DFT results

GGA-PBEsol run on B3NPAs(010) surface (Cm, monoclinic), 4.4 Å film finished: E_surf = 0.95 J/m2